Calculations on the Ta self-interstitial in baddeleyite-type TaON with DFT-HSE06 (remark: further charges may be stable) yield a ZPL position for electron capture by a center of charge +4 of 1.61 eV, a lattice relaxation energy for electron capture by the +4 charge state of 0.46 eV, a ⟨ħω⟩ (e⁻ capture, initial q = +4) of 71 meV, a HR factor S, lower limit (e⁻ capture, charge state +4) of 6.5, a classical electron capture barrier ΔE_b (initial charge +4) of 0.73 eV and a PL peak position for radiative electron capture by the +4 charge state of 1.15 eV. Calculations on a Zr dopant on an Al site in 2H-AlN with DFT-HSE06 yield a zero-phonon line for hole capture in charge state 0 of 4.58 eV, a structural relaxation energy after a defect of charge 0 captures a hole of 0.78 eV, an average phonon energy ⟨ħω⟩ for hole trapping at a defect of charge 0 of 80 meV, a lower bound on the Huang–Rhys factor S for hole capture in charge state 0 of 9.7, a classical barrier ΔE_b for non-radiative hole capture in the 0 charge state of 4.63 eV and a free-to-bound emission peak (radiative hole capture, initial q = 0) of 3.80 eV. With r2SCAN with HSE06 band edges, we obtain for a Mg dopant on a Ga site in La3GaO6 in Cmc21 a ZPL position for electron capture by a center of charge 0 of 4.48 eV, a lattice relaxation energy for electron capture by the 0 charge state of 1.20 eV, a ⟨ħω⟩ (e⁻ capture, initial q = 0) of 45 meV, a HR factor S, lower limit (e⁻ capture, charge state 0) of 26.9, a classical electron capture barrier ΔE_b (initial charge 0) of 2.24 eV and a PL peak position for radiative electron capture by the 0 charge state of 3.28 eV. Calculations on a H interstitial defect in Pr5Si2O8(SeO3)3F in P-1 with r2SCAN with HSE06 band edges yield a zero-phonon line for hole capture in charge state 0 of 3.55 eV, a structural relaxation energy after a defect of charge 0 captures a hole of 2.18 eV, an average phonon energy ⟨ħω⟩ for hole trapping at a defect of charge 0 of 42 meV, a lower bound on the Huang–Rhys factor S for hole capture in charge state 0 of 51.9, a classical barrier ΔE_b for non-radiative hole capture in the 0 charge state of 0.22 eV and a free-to-bound emission peak (radiative hole capture, initial q = 0) of 1.37 eV. With r2SCAN+rVV10 with HSE06 band edges, we obtain for Sb on Se's site in Na3SiSe4 in P21/c (site 4e at 0.48 0.15 0.22) a zero-phonon line for hole capture in charge state -1 of 1.65 eV, a structural relaxation energy after a defect of charge -1 captures a hole of 0.49 eV, an average phonon energy ⟨ħω⟩ for hole trapping at a defect of charge -1 of 28 meV, a lower bound on the Huang–Rhys factor S for hole capture in charge state -1 of 17.6, a classical barrier ΔE_b for non-radiative hole capture in the -1 charge state of 0.69 eV and a free-to-bound emission peak (radiative hole capture, initial q = -1) of 1.16 eV. Calculations on a Be dopant on an Al site in MgAl2O4 spinel in Fd-3m with DFT-HSE06 yield a ZPL position for electron capture by a center of charge 0 of 5.75 eV, a lattice relaxation energy for electron capture by the 0 charge state of 1.39 eV, a ⟨ħω⟩ (e⁻ capture, initial q = 0) of 77 meV, a HR factor S, lower limit (e⁻ capture, charge state 0) of 18.0, a classical electron capture barrier ΔE_b (initial charge 0) of 3.42 eV and a PL peak position for radiative electron capture by the 0 charge state of 4.36 eV. Calculations on Hf on Lu's site in Lu2ZrO5 in Cmcm with r2SCAN with HSE06 band edges yield a zero-phonon line for hole capture in charge state 0 of 5.10 eV, a structural relaxation energy after a defect of charge 0 captures a hole of 0.97 eV, an average phonon energy ⟨ħω⟩ for hole trapping at a defect of charge 0 of 74 meV, a lower bound on the Huang–Rhys factor S for hole capture in charge state 0 of 13.1, a classical barrier ΔE_b for non-radiative hole capture in the 0 charge state of 4.38 eV and a free-to-bound emission peak (radiative hole capture, initial q = 0) of 4.13 eV. Calculations on an Ag monovacancy in Ag2SeO3 in P21/c (4e (0.22, 0.75, 0.1)) with r2SCAN with HSE06 band edges (remark: further charges may be stable) yield a ZPL position for electron capture by a center of charge 0 of 2.51 eV, a lattice relaxation energy for electron capture by the 0 charge state of 0.68 eV, a ⟨ħω⟩ (e⁻ capture, initial q = 0) of 44 meV, a HR factor S, lower limit (e⁻ capture, charge state 0) of 15.4, a classical electron capture barrier ΔE_b (initial charge 0) of 1.23 eV and a PL peak position for radiative electron capture by the 0 charge state of 1.83 eV. With r2SCAN with HSE06 band edges, we obtain for a Mg dopant on a Tm site in Tm3B5O12 in Pmna (lattice site 8i, frac. coords [0.14, -0.0, 0.31]) (remark: further charges may be stable) a ZPL position for electron capture by a center of charge 0 of 5.74 eV, a lattice relaxation energy for electron capture by the 0 charge state of 1.37 eV, a ⟨ħω⟩ (e⁻ capture, initial q = 0) of 92 meV, a HR factor S, lower limit (e⁻ capture, charge state 0) of 14.8, a classical electron capture barrier ΔE_b (initial charge 0) of 3.50 eV and a PL peak position for radiative electron capture by the 0 charge state of 4.37 eV. With r2SCAN with HSE06 band edges, we obtain for a N-on-S antisite in Zn4P6N12S in I-43m a ZPL position for electron capture by a center of charge 0 of 4.48 eV, a lattice relaxation energy for electron capture by the 0 charge state of 2.07 eV, a ⟨ħω⟩ (e⁻ capture, initial q = 0) of 26 meV, a HR factor S, lower limit (e⁻ capture, charge state 0) of 79.7, a classical electron capture barrier ΔE_b (initial charge 0) of 0.70 eV and a PL peak position for radiative electron capture by the 0 charge state of 2.41 eV. With DFT-HSE06, we obtain for a N-on-O antisite in sinoite (Si2ON2) a ZPL position for electron capture by a center of charge 0 of 4.46 eV, a lattice relaxation energy for electron capture by the 0 charge state of 1.09 eV, a ⟨ħω⟩ (e⁻ capture, initial q = 0) of 94 meV, a HR factor S, lower limit (e⁻ capture, charge state 0) of 11.6, a classical electron capture barrier ΔE_b (initial charge 0) of 2.60 eV and a PL peak position for radiative electron capture by the 0 charge state of 3.37 eV. With r2SCAN with HSE06 band edges, we obtain for a Pb-on-Zr antisite in Pb4ZrTi3O12 in I4mm a zero-phonon line for hole capture in charge state -2 of 1.68 eV, a structural relaxation energy after a defect of charge -2 captures a hole of 0.80 eV, an average phonon energy ⟨ħω⟩ for hole trapping at a defect of charge -2 of 70 meV, a lower bound on the Huang–Rhys factor S for hole capture in charge state -2 of 11.3, a classical barrier ΔE_b for non-radiative hole capture in the -2 charge state of 0.24 eV and a free-to-bound emission peak (radiative hole capture, initial q = -2) of 0.88 eV. With r2SCAN with HSE06 band edges, we obtain for N vacancy in Sr2(CN2)Cl2 in C2/m a zero-phonon line for hole capture in charge state 0 of 4.09 eV, a structural relaxation energy after a defect of charge 0 captures a hole of 1.07 eV, an average phonon energy ⟨ħω⟩ for hole trapping at a defect of charge 0 of 100 meV, a classical barrier ΔE_b for non-radiative hole capture in the 0 charge state of 2.12 eV, a free-to-bound emission peak (radiative hole capture, initial q = 0) of 3.02 eV and an emission bandwidth at 300 K for hole capture by a center of charge 0 of 0.79 eV. Calculations on a Cl dopant on an O site in GeO in Pca21 with r2SCAN+rVV10 with HSE06 band edges (remark: further charges may be stable) yield a zero-phonon line for hole capture in charge state -1 of 1.59 eV, a structural relaxation energy after a defect of charge -1 captures a hole of 0.72 eV, an average phonon energy ⟨ħω⟩ for hole trapping at a defect of charge -1 of 30 meV, a classical barrier ΔE_b for non-radiative hole capture in the -1 charge state of 0.26 eV, a free-to-bound emission peak (radiative hole capture, initial q = -1) of 0.86 eV and an emission bandwidth at 300 K for hole capture by a center of charge -1 of 0.48 eV. Calculations on the Nb self-interstitial in CuNbS3 in Pnma with r2SCAN with HSE06 band edges (remark: further charges may be stable) yield a zero-phonon line for hole capture in charge state +3 of 0.52 eV and a structural relaxation energy after a defect of charge +3 captures a hole of 0.27 eV. With r2SCAN+rVV10 with HSE06 band edges, we obtain for an I dopant on a Se site in TeSe5 in C2 (Wyck. 4c, x/a = 0.11, y/b = 0.61, z/c = 0.34) a zero-phonon line for hole capture in charge state 0 of 0.85 eV, a structural relaxation energy after a defect of charge 0 captures a hole of 0.33 eV, an average phonon energy ⟨ħω⟩ for hole trapping at a defect of charge 0 of 9 meV, a lower bound on the Huang–Rhys factor S for hole capture in charge state 0 of 36.5, a classical barrier ΔE_b for non-radiative hole capture in the 0 charge state of 0.20 eV and a free-to-bound emission peak (radiative hole capture, initial q = 0) of 0.51 eV. Calculations on a F dopant on an O site in C7H14N2O4 in P-1 (lattice site 2i, frac. coords [0.37, 0.53, 0.31]) with r2SCAN+rVV10 with HSE06 band edges yield a zero-phonon line for hole capture in charge state 0 of 3.60 eV, a structural relaxation energy after a defect of charge 0 captures a hole of 2.13 eV, an average phonon energy ⟨ħω⟩ for hole trapping at a defect of charge 0 of 118 meV, a classical barrier ΔE_b for non-radiative hole capture in the 0 charge state of 0.25 eV, a free-to-bound emission peak (radiative hole capture, initial q = 0) of 1.47 eV and an emission bandwidth at 300 K for hole capture by a center of charge 0 of 1.20 eV. With r2SCAN with HSE06 band edges, we obtain for a S monovacancy in Mg5Se4S in Immm (remark: further charges may be stable) a zero-phonon line for hole capture in charge state +1 of 1.98 eV, a structural relaxation energy after a defect of charge +1 captures a hole of 0.74 eV, an average phonon energy ⟨ħω⟩ for hole trapping at a defect of charge +1 of 29 meV, a lower bound on the Huang–Rhys factor S for hole capture in charge state +1 of 25.3, a classical barrier ΔE_b for non-radiative hole capture in the +1 charge state of 0.52 eV and a free-to-bound emission peak (radiative hole capture, initial q = +1) of 1.24 eV. With r2SCAN with HSE06 band edges, we obtain for Te vacancy in CuAlTeS in Cc a ZPL position for electron capture by a center of charge 0 of 1.26 eV and a lattice relaxation energy for electron capture by the 0 charge state of 1.32 eV. Calculations on Cd vacancy in MgHgCd2S4 in I-42m with r2SCAN+rVV10 with HSE06 band edges yield a zero-phonon line for hole capture in charge state +1 of 1.13 eV and a structural relaxation energy after a defect of charge +1 captures a hole of 1.56 eV. Calculations on a Mg dopant on a Nd site in Ba2NdSbO6 in R-3 with r2SCAN with HSE06 band edges yield a ZPL position for electron capture by a center of charge 0 of 4.76 eV, a lattice relaxation energy for electron capture by the 0 charge state of 1.17 eV, a ⟨ħω⟩ (e⁻ capture, initial q = 0) of 49 meV, a HR factor S, lower limit (e⁻ capture, charge state 0) of 23.8, a classical electron capture barrier ΔE_b (initial charge 0) of 2.77 eV and a PL peak position for radiative electron capture by the 0 charge state of 3.59 eV. Calculations on a Li monovacancy in Li5TaO5 in C2/m (2a position with (x, y, z) = (0, 0, 0)) with r2SCAN with HSE06 band edges yield a ZPL position for electron capture by a center of charge 0 of 3.93 eV, a lattice relaxation energy for electron capture by the 0 charge state of 1.45 eV, a ⟨ħω⟩ (e⁻ capture, initial q = 0) of 63 meV, a HR factor S, lower limit (e⁻ capture, charge state 0) of 23.0, a classical electron capture barrier ΔE_b (initial charge 0) of 1.07 eV and a PL peak position for radiative electron capture by the 0 charge state of 2.48 eV. Calculations on a N dopant on an O site in Sr6ZrO8 in Fm-3m (24e (0.21, 0, 0)) with r2SCAN with HSE06 band edges (remark: further charges may be stable) yield a ZPL position for electron capture by a center of charge 0 of 2.87 eV, a lattice relaxation energy for electron capture by the 0 charge state of 1.10 eV, a ⟨ħω⟩ (e⁻ capture, initial q = 0) of 46 meV, a HR factor S, lower limit (e⁻ capture, charge state 0) of 24.1, a classical electron capture barrier ΔE_b (initial charge 0) of 0.71 eV and a PL peak position for radiative electron capture by the 0 charge state of 1.77 eV. Calculations on an Al dopant on a Hf site in HfTiO4 in I41/a with r2SCAN with HSE06 band edges yield a ZPL position for electron capture by a center of charge 0 of 4.09 eV, a lattice relaxation energy for electron capture by the 0 charge state of 1.17 eV, a ⟨ħω⟩ (e⁻ capture, initial q = 0) of 58 meV, a classical electron capture barrier ΔE_b (initial charge 0) of 1.82 eV, a PL peak position for radiative electron capture by the 0 charge state of 2.92 eV and a 300 K emission peak width (FWHM) for capture of a CBM electron by the 0 charge state of 0.68 eV.